Computed values

[PET-MAD-S 1.6 (machine-learned potential)] Sc3Te4 in P-1, I_Te center (4-fold site), 1 out of 20: substitutional energy = 0.4 eV